Computed values

Formula; Space group; Case; Theory; IP [eV]; measured
MgNi3F8; R-3m; ultrathin sheet, 1 layer thick; rev-vdW-DF2; 7.44; -
YAgS2(001) surface; P-421m; 4.1 Å thick film; HISS; 6.98; -
RbNaS(100) surface; P4/nmm; 7.0 Å thick film; r2SCAN meta-GGA; 3.81; -
Y2CI2; P-3m1; ultrathin sheet, 3-layer; r²SCAN+D3(BJ); 5.34; -
Ga4NP2Sb(11-20) surface; P3m1; 5.7 Å thick film; DFT (PBEsol); 5.02; -
ZnSe; Pmmn; (010) surface, 18.4 Å film; DFT (PBEsol); 5.57; ZnSe (F-43m): ionisation energy 6.7 eV (sum of band gap and electron affinity)
Ca2MgAsSb(100) surface; Cmc21; 4.4 Å thick film; HSE06 hybrid DFT; 3.79; -
ordered Rb0.5K0.5Au(010) surface; Amm2; 4.7 Å thick film; DFT (PBEsol); 1.78; -